Simulation summary

According to r2SCAN, Ni$_{14}$Mn$_{3}$Fe$_{6}$Si$_{7}$O$_{40}$ in Cm, No. 8 has a calculated band gap of 0.00 eV.
According to r2SCAN, yttrium boride (Y$_{5}$B$_{2}$) in Cmmm, No. 65 has a D$_{calc}$ of 4.49 g/cm3, an energy above the convex hull of competing phases of 33 meV atom⁻¹, an E$_{coh}$ per atom of 4.95 eV atom⁻¹ and an electronic density of states at the Fermi level N(E$_{F}$) of 0.60 per eV per atom.
At the r2SCAN level, calcium lanthanum oxide (CaLaO$_{2}$) in R$\bar{3}$m, No. 166 shows a volume of 15.4 Å³/atom.
According to HSE06, Li$_{2}$Y$_{2}$Ge$_{2}$Mo$_{9}$O$_{24}$ in P3m1, No. 156 has a calculated band gap of 0.00 eV.